Task: estimate the r²SCAN result for LaYO3 (space group #221).
Answer: volume per atom 15.8 Å3/atom